Simulation summary

B3PW91 predicts that rutile-type CaCl2 (remark: doubtful: it includes the strain energy of another functional's geometry) has an energy relative to the Pnnm structure of -1.81 meV/atom.

HISS gives Pt2B [P63/mmc] (remark: doubtful: it includes the strain energy of another functional's geometry) an energy relative to the Pnnm structure of 115.8 meV/atom.

SevenNet-l3i5 (machine-learned potential) gives PbO2 [#225] an energy relative to the Pnnm structure of 95.04 meV/atom.